Computed values

At the HSE06 level, Cd substituting for Na in CsNa2As (space group Pmmn) (1 in 16) (remark: doubtful: the moment doesn't fit the electron count, so bands are partly filled on this k-mesh) shows a computed widest gap near the Fermi level of 0.320 eV, a computed gap between filled and empty levels of 0.000 eV, a net spin moment of the cell of 0.750 μB and a largest spin moment on one atom of 0.099 μB.
At the HSE06+D3(BJ) level, Bi substituting for Sb (next to 3 S and 3 Te) in Sb2S2Te (space group R3m) (1 in 14) (remark: doubtful: the cells may differ in a second way, such as a distortion that only some of them made, so their differences needn't come from the stated change) shows a computed widest gap near the Fermi level of 1.179 eV and a computed gap between filled and empty levels of 1.179 eV.
At the r2SCAN level, a neutral V(Se) center (site 3 of 6) in trigonal ordered Sn0.5Ge0.5Se (space group No. 156) (36 atoms/cell) shows a computed widest gap near the Fermi level of 0.292 eV and a computed gap between filled and empty levels of 0.292 eV.
At the HSE06 level, a neutral V(F) center (5-fold site) in trigonal Rb3NaBe2F8 (space group No. 164) (28 atoms/cell) shows a computed widest gap near the Fermi level of 5.761 eV, a computed gap between filled and empty levels of 1.070 eV, a net spin moment of the cell of 1 μB and a largest spin moment on one atom of 0.135 μB.